Simulation summary

According to PET-OMat-S (machine-learned potential), Bi8O8Te3S (P4/mmm) (+3% shear strain between [110] and [001]) has an E_strain of 0.143 meV atom⁻¹ and a shear stress τ of 0.148 GPa.
At the r²SCAN level, Ba2NiPtRu2Ge4 (P-4m2) (+2.25% biaxial strain in the (001) plane) (remark: doubtful) shows an E_strain of 8.545 meV atom⁻¹.
At the Stillinger-Weber (force field) level, Cd6S2SeTe3 (Cm) (+1% biaxial strain in the (001) plane) shows an E_strain of 1.543 meV atom⁻¹ and a ⟨σ_∥⟩ (tension positive) of 0.832 GPa.
At the r²SCAN level, BaMoS4 (I41/a) (+2.4% biaxial strain in the (001) plane) shows an E_strain of 4.411 meV atom⁻¹ and a ⟨σ_∥⟩ (tension positive) of 1.036 GPa.
At the LDA level, a 2D slab of Bi2O2ClBr (-1% biaxial strain in its plane) shows an E_strain of 2.125 meV atom⁻¹ and an average in-plane stress σ_2D (+ tensile, − compressive) of -1.404 N/m.
According to SevenNet-0 (machine-learned potential), TiMnFe4 (F-43m) (+3.38% shear strain between [001] and [110]) has an E_strain of 2.905 meV atom⁻¹ and a shear stress τ of 2.230 GPa.
At the MACE-MPA-0 (machine-learned potential) level, Hf2VIn (P4/mmm) (+0.5% biaxial strain in the (001) plane) shows an E_strain of 0.442 meV atom⁻¹ and a ⟨σ_∥⟩ (tension positive) of 0.710 GPa.
According to PET-OMat-S+D3(BJ) (machine-learned potential), La2PbI2 (R-3m) (-0.5% biaxial strain in the (001) plane) has an E_strain of 0.191 meV atom⁻¹ and a ⟨σ_∥⟩ (tension positive) of -0.159 GPa.
At the EAM (force field) level, Ag9Cu (C2/m) (+2% uniaxial strain along [001]) shows an E_strain of 1.449 meV atom⁻¹ and a σ (uniaxial, tension positive) of 1.330 GPa.
At the GFN1-xTB (tight binding) level, GaAl5P4As2 (Cm) (-2% biaxial strain in the (001) plane) shows an E_strain of 6.696 meV atom⁻¹ and a ⟨σ_∥⟩ (tension positive) of -2.564 GPa.
According to vdW-DF2, PbSnMgTe3 (Imm2) (+2% biaxial strain in the (100) plane) has an E_strain of 4.762 meV atom⁻¹ and a ⟨σ_∥⟩ (tension positive) of 1.008 GPa.
At the MACE-MPA-0 (machine-learned potential) level, L10 AuCu (P4/mmm) (-4.5% biaxial strain in the (100) plane) shows an E_strain of 14.70 meV atom⁻¹ and a ⟨σ_∥⟩ (tension positive) of -2.975 GPa.
At the mBEEF level, Cd2Hg2Te3S (P1) (-1% uniaxial strain along [001]) shows an E_strain of 0.303 meV atom⁻¹ and a σ (uniaxial, tension positive) of -0.258 GPa.
At the PET-OMAD-S (machine-learned potential) level, Y2WMoGe2C (Cm) (+3% uniaxial strain along [001]) shows an E_strain of 4.211 meV atom⁻¹ and a σ (uniaxial, tension positive) of 2.450 GPa.
At the GGA-PBEsol level, Mg2ZnHgSe4 (Cm) (-1% uniaxial strain along [100]) shows an E_strain of 0.507 meV atom⁻¹ and a σ (uniaxial, tension positive) of -0.597 GPa.
At the GFN1-xTB (tight binding) level, Sn5Si3 (P-4m2) (+2.25% shear strain between [110] and [001]) shows an E_strain of 1.014 meV atom⁻¹ and a shear stress τ of 0.539 GPa.
According to GGA-PBEsol, CdZn4O5 (I4/mmm) (+1% biaxial strain in the (001) plane) has an E_strain of 1.247 meV atom⁻¹ and a ⟨σ_∥⟩ (tension positive) of 1.967 GPa.
At the r2SCAN+D3(BJ) level, niobium trisulfide-I (+1.6% biaxial strain in the (001) plane, other dimensions held) shows an E_strain of 5.004 meV atom⁻¹ and a ⟨σ_∥⟩ (tension positive) of 2.764 GPa.
According to PET-OMat-S (machine-learned potential), Y2FeC2 (C2/m) (-3% biaxial strain in the (001) plane) has an E_strain of 22.17 meV atom⁻¹ and a ⟨σ_∥⟩ (tension positive) of -7.955 GPa.
According to PET-MAD-S 1.6 (machine-learned potential), Cd4ZnS5 (I-4m2) (-2.4% biaxial strain in the (001) plane, other dimensions held) has an E_strain of 11.74 meV atom⁻¹ and a ⟨σ_∥⟩ (tension positive) of -3.414 GPa.
At the GGA-PBEsol level, Sr2SiGeH12 (R-3m) (+2.4% biaxial strain in the (0001) plane) shows an E_strain of 2.871 meV atom⁻¹ and a ⟨σ_∥⟩ (tension positive) of 2.098 GPa.
At the r²SCAN level, In6WO12 (R-3) (+3.6% uniaxial strain along [0001], other dimensions held) shows an E_strain of 12.30 meV atom⁻¹ and a σ (uniaxial, tension positive) of 8.810 GPa.
At the PET-OMAD-S (machine-learned potential) level, Ba3Y4O9 (R3) (+2% biaxial strain in the (10-10) plane) shows an E_strain of 7.656 meV atom⁻¹ and a ⟨σ_∥⟩ (tension positive) of 3.640 GPa.
According to PET-OMat-S+D3(BJ) (machine-learned potential), MgZn6S6Se (R3m) (-1% biaxial strain in the (0001) plane) has an E_strain of 1.763 meV atom⁻¹ and a ⟨σ_∥⟩ (tension positive) of -1.424 GPa.